DFT results

Formula & Case & Theory & Remark & Result \\
\hline
bare TiN(100) & (ethylcyclopentadienyl)(pyrrolyl)ruthenium adsorbed, 1.16 nm² cell & r²SCAN+rVV10 & a lower, reacted state exists & change in surface dipole moment per simulation cell upon adsorption (positive when its positive end faces outward) 0.60 e Å; ΔΦ -0.95 eV; ΔE_ZPE of adsorption -0.01 eV; ΔS_ads (harmonic, 250 °C, 1 bar) -198 J/(mol K) \\
fluorine-functionalized amorphous HfO2 at a coverage of 6.7 F/nm² & tricarbonyl(2,3-dimethylbutadiene)ruthenium adsorbed, 1.19 nm² surface unit cell & r²SCAN+rVV10 & one patch of a glass that a learned potential made; the slab has a lower form & change in surface dipole moment per simulation cell upon adsorption (positive when its positive end faces outward) 0.59 e Å; ΔE_ZPE of adsorption 0.03 eV; ΔS_ads (harmonic, 250 °C, 1 bar) -210 J/(mol K) \\
Cu2O(100) with 5.6 bridging OH per nm² (a model of copper's native oxide), carrying the product of O-H* + Mo(NMe2)4 → O-Mo(NMe2)3* + HNMe2 & H2 adsorbed, 1.43 nm² cell & r²SCAN+rVV10 & - & change in surface dipole moment per simulation cell upon adsorption (positive when its positive end faces outward) -0.04 e Å; ΔE_ZPE of adsorption 0.06 eV; ΔS_ads (harmonic, 250 °C, 1 bar) -79 J/(mol K) \\
tungsten (110) surface with an ordered (2×1) oxygen adlayer in three-fold hollows at half-monolayer coverage & RuO4 adsorbed, 1.13 nm² surface unit cell & r²SCAN+rVV10 & a bond of the adsorbed molecule is much longer than in the gas; includes a rearrangement of the surface & change in surface dipole moment per simulation cell upon adsorption (positive when its positive end faces outward) -0.15 e Å; ΔΦ 0.21 eV; ΔE_ZPE of adsorption 0.00 eV; ΔS_ads (harmonic, 250 °C, 1 bar) -181 J/(mol K) \\
pristine Ru(0001) & H2O adsorbed on a full inhibitor layer of isopropanol (bound by iPrOH → C3H7O* + ½ H2; 3.8 per nm²), 1.57 nm² surface unit cell & r²SCAN+rVV10 & includes a rearrangement of the surface & change in surface dipole moment per simulation cell upon adsorption (positive when its positive end faces outward) -0.13 e Å; ΔΦ 0.14 eV; ΔE_ZPE of adsorption 0.07 eV; ΔS_ads (harmonic, 250 °C, 1 bar) -161 J/(mol K) \\
native oxide of molybdenum, modeled as amorphous MoO3 with 4.1 OH per nm² & H2 adsorbed on a full inhibitor layer of ethanol (bound by EtOH + OH* → C2H5O* + H2O; 3.4 per nm²), 1.46 nm² surface unit cell & r²SCAN+rVV10 & one patch of a glass that a learned potential made & change in surface dipole moment per simulation cell upon adsorption (positive when its positive end faces outward) 0.00 e Å; ΔE_ZPE of adsorption 0.08 eV; ΔS_ads (harmonic, 250 °C, 1 bar) -92 J/(mol K) \\
amorphous RuO2 film on Ru(0001) bearing 3.8 OH/nm² (model of the native oxide on Ru) & tricarbonyl(1,3-cyclohexadiene)ruthenium adsorbed, 1.57 nm² surface unit cell & r²SCAN+rVV10 & a lower, reacted state exists; one patch of a glass that a learned potential made & change in surface dipole moment per simulation cell upon adsorption (positive when its positive end faces outward) -0.13 e Å; ΔΦ 0.15 eV; ΔE_ZPE of adsorption 0.01 eV; ΔS_ads (harmonic, 250 °C, 1 bar) -190 J/(mol K) \\
AlN(0001), with NH2 on three in four of the top Al atoms and NH3 on the rest, carrying the product of Mo(MeCp)(CO)2(NO) → Mo(MeCp)(CO)(NO)* + CO & H2 adsorbed, 1.00 nm² surface unit cell & r²SCAN+rVV10 & the polar slab has an unscreened field & change in surface dipole moment per simulation cell upon adsorption (positive when its positive end faces outward) -0.02 e Å; ΔE_ZPE of adsorption 0.05 eV; ΔS_ads (harmonic, 250 °C, 1 bar) -67 J/(mol K) \\
bare Cu(111) & triisobutylaluminium adsorbed, 1.48 nm² cell & r²SCAN+rVV10 & - & change in surface dipole moment per simulation cell upon adsorption (positive when its positive end faces outward) 0.37 e Å; ΔΦ -0.45 eV; ΔE_ZPE of adsorption -0.13 eV; ΔS_ads (harmonic, 250 °C, 1 bar) -202 J/(mol K) \\
4H-SiC(0001), with one OH on each top Si atom & bis(cyclopentadienyl)ruthenium adsorbed, 0.98 nm² cell & r²SCAN+rVV10 & on the hexagonally stacked one of this polytype's two terraces & change in surface dipole moment per simulation cell upon adsorption (positive when its positive end faces outward) 0.02 e Å; ΔE_ZPE of adsorption 0.03 eV; ΔS_ads (harmonic, 250 °C, 1 bar) -159 J/(mol K) \\
OH/H-terminated Si(100)-(2×1) (one of each per dimer, all OH on the same side of the dimer row) & tetrakis(ethylmethylamido)hafnium adsorbed, 1.18 nm² surface unit cell & r²SCAN+rVV10 & crowded by its periodic images & change in surface dipole moment per simulation cell upon adsorption (positive when its positive end faces outward) 0.01 e Å; ΔE_ZPE of adsorption 0.07 eV; ΔS_ads (harmonic, 250 °C, 1 bar) -274 J/(mol K) \\
hydroxylated rutile SnO2(110) (4.7 terminal and 4.7 bridging OH per nm²) & MoOCl4 adsorbed, 1.29 nm² surface unit cell & r²SCAN+rVV10 & a lower, reacted state exists; includes a surface proton's move; sensitive to the slab's thickness & change in surface dipole moment per simulation cell upon adsorption (positive when its positive end faces outward) -0.92 e Å; ΔE_ZPE of adsorption -0.03 eV; ΔS_ads (harmonic, 250 °C, 1 bar) -180 J/(mol K) \\